mBEEF predicts that BaSr₃Mg₂As₃P [Cm] has an energy of mixing from BaSr3Mg2As4 and BaSr3Mg2P4 in the Cm structure of -2.842 meV/atom.